crystal; space group; case; method; remark; result
gaseous InCl2(OH); -; name: dichloro(hydroxo)indium; ωB97M-V//ωB97X-D3(BJ); -; "In 5s share of the extra electron's orbital in the relaxed anion 40 %; Cl 3p share of the extra electron's orbital in the relaxed anion 21 %; In 5p share of the extra electron's orbital in the relaxed anion 21 %; O 2p share of the extra electron's orbital in the relaxed anion 9 %; share of the extra electron's orbital in the relaxed anion that lies outside the free atoms' occupied shells 7 %; root-mean-square radius of the extra electron's orbital in the relaxed anion 2.1 Å"
α-cristobalite SiO₂(101) with 4.9 Q3 silanols (single Si-OH) per nm²; -; reaction O-H* + SiMe3Cl + NH3 → O-SiMe3* + NH3·HCl (first ligand exchange), 1.63 nm² surface cell; r2SCAN+rVV10; -; zero-point correction to the co-adsorption energy of both molecules before reaction 0.11 eV
alpha-Ti; P63/mmc; H migration by the interstitial mechanism, path: the lowest for long-range travel; DFT-PBEsol; "a rival form or path lies close; this method missed its lab check"; "lowest principal value of the saddle's elastic dipole less the ground state's orientation average (positive if it expands the crystal) -0.4 eV; middle principal value of the saddle's elastic dipole less the ground state's orientation average (positive if it expands the crystal) 1.5 eV; highest principal value of the saddle's elastic dipole less the ground state's orientation average (positive if it expands the crystal) 3.1 eV"
amorphous InGaZnO₄ cooled from the melt at 3 K/ps; -; "Ga atom (bonded to 6 O; 3.91 Å from the defect) at an O vacancy (charge +2; the missing O was bonded to 1 In, 1 Ga and 1 Zn; nearest metals Ga at 2.2 Å, In at 2.3 Å, Zn at 2.3 Å, Zn at 2.7 Å and Zn at 3.2 Å)"; HSE06 on r2SCAN geometries; "such values missed their lab check; a learned potential made the glass"; quadrupole coupling C_Q of ⁷¹Ga 9.2 MHz
ion-pair production in the gas phase (e + AsCl₂(NCO) → AsCl₂⁺ + NCO⁻ + e); -; -; ωB97M-V//ωB97X-D3(BJ); not checked against measurements; thermochemical threshold energy at 0 K 8.35 eV
SiCl₄ on amorphous HfO₂ with 6.7 OH/nm²; -; coverage 0.84 per nm², reacted: split into SiCl3 (on O) and Cl (on Hf), 1 Si-Cl bond opened; RPBE-D3//r2SCAN+rVV10; "not checked against measurements; one small patch, and a learned potential made the glass; other products may be lower"; reactive adsorption energy from the gas (negative if exothermic) -1.63 eV
InAl₇N₈; Cm, monoclinic; Ti interstitial defect, ordered alloy; r2SCAN with HSE06 band edges; "a lower state may be missing; less sure for a partly filled d or f shell; an unsure finite-size correction; the host's gap may be too narrow"; "transition level above valence band (+4/+3) 1.00 eV; transition level below conduction band (+4/+3) 3.53 eV; transition level above valence band (+3/+2) 2.29 eV; transition level below conduction band (+3/+2) 2.24 eV"
gaseous B(NMe2)2; -; name: bis(dimethylamido)boron; B2GP-PLYP-D3(BJ)//ωB97X-D3(BJ); not checked against measurements; "vertical ionization energy 6.44 eV; adiabatic ionization energy 4.85 eV"
elementary step CH₃C(O)CHC(CH₂)O* + * → CH₂C(O)CHC(CH₂)O* + H* on Mo(321); -; -; r2SCAN+rVV10//rev-vdW-DF2; the same calculation in rev-vdW-DF2 missed its lab check; activation barrier from the adsorbed reactant 0.56 eV
m-Hf₀.₅Zr₀.₅O₂ (110) slab in vacuum (P21/c, 8 cation layers); -; Hf and Zr ordered in alternating planes, 1 × (O → NH) per face per 38 Å² surface cell; PBEsol on r2SCAN+rVV10 geometries; "not checked against measurements; sensitive to the arrangement of H"; magnitude of the difference between its faces' vacuum levels 0.05 eV
amorphous In-Ga-Zn oxide (In:Ga:Zn = 5:1:6); -; "O atom (bonded to 2 In, 1 Ga and 1 Zn; 3.13 Å from the defect) at interstitial H (charge -1; as a hydroxyl; nearest metals Zn at 2.4 Å, Zn at 2.5 Å, In at 2.6 Å, In at 2.6 Å and In at 3.1 Å)"; DFT (r2SCAN); "such values missed their lab check; a learned potential made the glass; it may ionize in a larger cell; metals trap two of the electrons, and in HSE06 such forms are almost never as stable as charge +1; includes a lasting rearrangement of the glass"; "quadrupole coupling C_Q of ¹⁷O 2.33 MHz; field-gradient asymmetry η 0.86"
hydroxylated bixbyite In₂O₃(111) with a bridging OH coverage of 3.4 per nm², in which 2.3 OH per nm² have been replaced by F; -; 1.78 nm² surface cell; HSE06//r2SCAN+rVV10; -; shift of the vacuum level from the unmodified surface (against the potential deep in the slab) 1.04 eV